First-principles data

crystal, symmetry, functional, result
Zn2SeO3Cl2, "P21/c, No. 14", r2SCAN+D4, lowest zone-center optical phonon frequency 40 cm⁻¹; wavenumber of the highest vibrational mode at the Brillouin zone center with TO–LO splitting 832 cm⁻¹; lowest principal static relative permittivity 5.99
Sc2O2S, "P63/mmc, No. 194", DFT-r2SCAN, computed energy band gap 2.36 eV